DFT results

BaAuAl2Ge (I4mm) / HSE06 / V/N: 22 Å³ per atom
tetragonal Rh₂ZnSi (P4/mmm) / PBEsol / V/N: 13 Å³ per atom
trigonal WSi₅C₆ (P3m1) / GFN1-xTB (tight binding) / V/N: 12 Å³ per atom
B2PAs (P-4m2), at 16 GPa / GFN1-xTB (tight binding) / V/N: 12 Å³ per atom
orthorhombic WHfSi₂ (Imm2) / HISS / V/N: 16 Å³ per atom
monoclinic ordered SbN₂Se₀.₅S₁.₅ (Cm) / r2SCAN+D3(BJ) / V/N: 23 Å³ per atom
tetragonal YbNi₂Si₂ (I4/mmm), under biaxial strain of +1.5% in the (100) plane / PBEsol / V/N: 15 Å³ per atom
tetragonal BePbSb₂ (I4̄2d), under biaxial strain of +1% in the (100) plane / r2SCAN+D3(BJ) / V/N: 29 Å³ per atom
ZrTiPd (P4/nmm) / r2SCAN+SOC / V/N: 18 Å³ per atom
tetragonal Hf₅Co₃ (P4/mmm) / vdW-DF-cx / V/N: 17 Å³ per atom
half-Heusler ZrRuTe / PBEsol / V/N: 20 Å³ per atom
triclinic ZnScInSSe₃ (P1) / WC / V/N: 26 Å³ per atom